Simulation summary

- hydroxylated bixbyite In2O3(111), with 3.4 bridging OH per nm², N atom (in C12H33HfN4; bonded to 2 C and Hf; N-C 1.45 to 1.46 Å, N-Hf 2.07 Å; one of 2 alike) of reacted Hf(NEtMe)4 (turned into C12H33HfN4 (with H from the slab, on O)), coverage 0.56 per nm²: PBEsol ΔSCF on r²SCAN+rVV10 geometries (remark: its lab check passed, but had no case like this; other products may be lower) N 1s binding energy (referenced to the vacuum level of the adsorbate-free surface, calibrated to one measured line) 402.37 eV
- hydroxylated wurtzite ZnO(0001) (5.6 bridging OH/nm²), N atom (in H3N2; bonded to 2 H and N, and to Zn of the surface; donating an H bond to O) of the adsorbed product of the step OH* + N2H4 → NHNH2* + H2O, θ = 0.92 nm⁻²: PBEsol ΔSCF on r²SCAN+rVV10 geometries (remark: the slab has an unscreened polarization field; the slab's own field lowers the top's lines by roughly 0.2 eV against the substrate's; the product may have lower forms) N 1s binding energy (referenced to the vacuum level of the adsorbate-free surface, calibrated to one measured line) 403.47 eV
- N-incorporated SiO2 on the polar surfaces of 4H-SiC, N atom (bonded to 1 H at 1.03 Å and 3 Si at 1.91 to 1.95 Å; bonded to the added H; 0.8 Å into the 4H-SiC from the interface at the C face (000-1) of 4H-SiC) at interstitial H (charge +1; 0.2 Å into the amorphous SiO2 from the interface at the C face (000-1) of 4H-SiC) in a stack: PBEsol ΔSCF on HSE06 geometries (remark: atoms' shifts narrowly missed their lab check; one small model of the interface) N 1s BE (vs. 4H-SiC VBM, calibrated to one measured line) 399.56 eV
- clean (100) surface of TiN, N atom (in H6NSi2; bonded to 2 Si, and to Ti of the surface) of the adsorbed product of the step SiH3(NSi2H6) → SiH3* + NSi2H6*, θ = 0.86 nm⁻²: RPBE ΔSCF on r²SCAN+rVV10 geometries (remark: its lab check passed, but had no case like this; the program warned about the relaxation's electronic state; the product may have lower forms) N 1s core-level binding energy relative to E_F (calibrated against one experimental peak) 397.68 eV, N 1s CLS relative to the substrate component 0.47 eV
- am-InGaZnO4 with a surface OH concentration of 6.9 per nm², N atom (in C4H13N2OSn; bonded to 2 C and Sn) of the adsorbed product of the step O-Sn(NMe2)3* + H2O → O-Sn(NMe2)2(OH)* + HNMe2 (earlier: Sn(NMe2)4 binds at O-H and loses NMe2 as HNMe2), θ = 0.86 nm⁻²: r²SCAN ΔSCF on r²SCAN+rVV10 geometries (remark: its lab check passed, but had no case like this; one small patch, and a learned potential made the glass; the surface is metastable, as it has a lower form; the product may have lower forms) N 1s binding energy (referenced to the vacuum level of the adsorbate-free surface, calibrated to one measured line) 402.04 eV
- pristine (010) facet of Pnma NiSi (smallest lattice constant b), N atom (bonded to 2 C and Ta, and to Si of the surface) of intact adsorbed Ta(NtBu)(NEt2)3, θ = 0.44 nm⁻²: RPBE ΔSCF on r²SCAN+rVV10 geometries (remark: its lab check passed, but had no case like this; the thin slab distorts; the surface is metastable, as it has a lower form) N 1s core-level binding energy relative to E_F (calibrated against one experimental peak) 399.26 eV
- pristine anatase TiO2(101), N atom (bonded to 2 C and Si) of intact adsorbed SiH(NMe2)3, θ = 0.86 nm⁻²: PBEsol ΔSCF on r²SCAN+rVV10 geometries (remark: its lab check passed, but had no case like this; at best metastable, as a reacted form is lower) N 1s binding energy (referenced to the vacuum level of the adsorbate-free surface, calibrated to one measured line) 404.47 eV
- bare GaN(10-10), surface N atom (bonded to 3 Ga, and to Si of the adsorbate; 0.2 Å above the adsorbate-free surface's top heavy atom) beside reacted SiCl4 (split into Cl3Si (on Ga and N) and Cl (on Ga)), coverage 1.01 per nm²: HSE06 ΔSCF on r²SCAN+rVV10 geometries (remark: its lab check passed, but had no case like this; other products may be lower) N 1s binding energy (referenced to the vacuum level of the adsorbate-free surface, calibrated to one measured line) 402.83 eV, N 1s CLS relative to the substrate component 1.05 eV
- bare β-Si3N4(10-10), surface N atom (bonded to 2 Si, and to Hf of the adsorbate; level with the adsorbate-free surface's top heavy atom) beside reacted Hf(NMe2)4 (split into C6H17HfN3 (on N and Si), H (on N) and C2H6N (on Si)), coverage 0.76 per nm²: PBEsol ΔSCF on r²SCAN+rVV10 geometries (remark: its lab check passed, but had no case like this; other products may be lower) N 1s binding energy (referenced to the vacuum level of the adsorbate-free surface, calibrated to one measured line) 402.80 eV, N 1s CLS relative to the substrate component -0.86 eV
- hydroxylated α-Al2O3(0001) (15.3 bridging OH/nm²), N atom (in C2H7NSi; bonded to 2 C and Si; accepting an H bond from O) of the adsorbed product of the step O-H* + O-SiH(NMe2)2* → (O)2SiH(NMe2)* + HNMe2 (earlier: SiH(NMe2)3 binds at O-H and loses NMe2 as HNMe2), θ = 0.73 nm⁻²: HSE06 ΔSCF on r²SCAN+rVV10 geometries (remark: its lab check passed, but had no case like this; the product may have lower forms) N 1s binding energy (referenced to the vacuum level of the adsorbate-free surface, calibrated to one measured line) 402.49 eV
- a-HfO2 (6.7 F/nm²), N atom (bonded to 2 H and N, and to Hf of the surface; one of 2 alike) of intact adsorbed N2H4, θ = 0.84 nm⁻²: r²SCAN ΔSCF on r²SCAN+rVV10 geometries (remark: its lab check passed, but had no case like this; one small patch, and a learned potential made the glass; the surface is metastable, as it has a lower form; a bond of the surface opens) N 1s binding energy (referenced to the vacuum level of the adsorbate-free surface, calibrated to one measured line) 407.46 eV
- H-covered Si(100)-p(2×1) with all dimers doubly occupied (one H per dimer Si), N atom (in C4H12N2Sb; bonded to 2 C and Sb; one of 2 alike) of the adsorbed product of the step Si-H* + Sb(NMe2)3 → Si-Sb(NMe2)2* + HNMe2, θ = 0.85 nm⁻²: PBEsol ΔSCF on r²SCAN+rVV10 geometries (remark: its lab check passed, but had no case like this; the product may have lower forms; less sure, as electrons probably drifted into a level that the hole pulls down) N 1s binding energy (referenced to the vacuum level of the adsorbate-free surface, calibrated to one measured line) 402.61 eV
- hydroxylated monoclinic ZrO2(-111), with 4.5 bridging OH per nm², N atom (bonded to H and 2 C; donating an H bond to O) of intact adsorbed pyrrole, coverage 0.75 per nm²: PBEsol ΔSCF on r²SCAN+rVV10 geometries (remark: its lab check passed, but had no case like this) N 1s binding energy (referenced to the vacuum level of the adsorbate-free surface, calibrated to one measured line) 404.80 eV
- clean (110) surface of GaAs, N atom (bonded to 2 H and N, and to Ga of the surface) of intact adsorbed N2H4, θ = 0.74 nm⁻²: HSE06 ΔSCF on r²SCAN+rVV10 geometries (remark: its lab check passed, but had no case like this) N 1s binding energy (referenced to the vacuum level of the adsorbate-free surface, calibrated to one measured line) 405.82 eV
- Ir(111) surface with a 1/4 ML (2×2) oxygen overlayer in fcc hollow sites, N atom (bonded to 2 C and Al; one of 3 alike) of intact adsorbed Al(NMe2)3, θ = 0.98 nm⁻²: RPBE ΔSCF on r²SCAN+rVV10 geometries (remark: its lab check passed, but had no case like this) N 1s core-level binding energy relative to E_F (calibrated against one experimental peak) 397.75 eV
- clean (111) surface of aluminum, N atom (bonded to 2 C and Si, and to Al of the surface) of intact adsorbed SiH3(NMe2), θ = 0.91 nm⁻²: RPBE ΔSCF on r²SCAN+rVV10 geometries (remark: its lab check passed, but had no case like this) N 1s core-level binding energy relative to E_F (calibrated against one experimental peak) 400.18 eV